Simulation summary

DFT-LDA predicts that LiTlZrF6 (P312) has a calculated band gap of 5.28 eV.
DFT (PBEsol) predicts that SrPb5Te6 (C2/m) (at 3 GPa) (remark: without LO-TO splitting) has a highest zone-center phonon of 142 cm-1.